## MgCu2GeSe4 (space group #121)
r2SCAN results
bulk elastic modulus: 63 GPa